DFT results

formula  symmetry  system  functional  remark  work function [eV]
In$_2$BiTe(110) surface  Cmcm  9.1 Å thick layer  SG4  doubtful  4.2